With rev-vdW-DF2, we obtain for kawazulite (Bi₂Te₂Se) a volume of 33 Å³/atom.
With G0W0 from PBEsol, we obtain for Fe13Si3 in Pm-3m a lifetime of electrons at 2 eV by G0W0 from PBEsol of 3.6 fs, an inelastic mean free path of electrons at 2 eV by G0W0 from PBEsol of 1.0 nm, an inelastic mean free path of electrons at 5 eV by G0W0 from PBEsol of 0.8 nm, a lifetime of holes at 2 eV by G0W0 from PBEsol of 2.6 fs, an inelastic mean free path of holes at 2 eV by G0W0 from PBEsol of 0.3 nm and a ratio of majority to minority electrons' paths at 2 eV by G0W0 from PBEsol of 9.4.
Calculations on calcium nickel ruthenium carbide (Ca₄Ni₂RuC₅) in C2, no. 5 with DFT (r2SCAN) yield a bulk modulus of 86 GPa.
Calculations on ordered HgSn₀.₅Si₀.₅P₂ in I4̄, no. 82 with hybrid DFT (HSE06) yield a theoretical band gap of 1.2 eV.
With r2SCAN+rVV10, we obtain for Ag₂HgGeSeS₃ in Pc, no. 7 a density of 5.87 g/cm³, an energy above competing phases of 9 meV/atom and a cohesive energy of 3.16 eV/atom.
With r2SCAN+DMFT at 600 K with a fixed double counting, paramagnetic, with an assumed rate for phonons, we obtain for the Mn-Fe-Al compound MnFe₃Al₄ in P4/mmm, no. 123 a resistivity at 600 K by DMFT of 102 μΩ cm and a paramagnet's Seebeck coefficient at 600 K by DMFT of -3 μV/K.
Calculations on Hf₃GeN in Cmcm, no. 63 with DFT (r2SCAN) yield a bulk modulus of 181 GPa.
Calculations on ordered ZnTe₀.₂₅Se₀.₇₅ in I4̄2m, no. 121 with TASK yield a theoretical excess of the least direct gap over the band gap in TASK of 0.00 eV.